DFT results

According to r2SCAN, PbZnSe<sub>2</sub> (No. 156) (remark: doubtful: it includes the strain energy of another functional's geometry) has a heat of formation of -0.60 eV atom⁻¹. At the SCAN level, Ga<sub>4</sub>P<sub>2</sub>AsSb (No. 111) (remark: doubtful: it includes the strain energy of another functional's geometry) shows a heat of formation of -0.31 eV atom⁻¹. According to RPBE, ZrHf2MoSi8 (C222) (remark: doubtful: it includes the strain energy of another functional's geometry) has a heat of formation of -0.45 eV atom⁻¹. At the PBE level, TiHf<sub>2</sub>NbO<sub>8</sub> (No. 3) (remark: doubtful: it includes the strain energy of another functional's geometry) shows a heat of formation of -3.11 eV atom⁻¹.